formula & symmetry & case & method & volume [Å³ per atom] \\
\hline
AlAs$_2$Ga$_2$Sb & Cm & +1% biaxial strain parallel to (001) & GGA-PBEsol & 25 \\
Ba$_2$O$_6$TiZr & P4/mmm & -1.5% biaxial strain parallel to (110) & SevenNet-0+D3(BJ) (machine-learned potential) & 14 \\
AlGaN$_2$ & P3m1 & - & PET-OMAD-S (machine-learned potential) & 11 \\
BGa$_6$Sb$_7$ & R3m & - & PET-MAD-S 1.6 (machine-learned potential) & 27 \\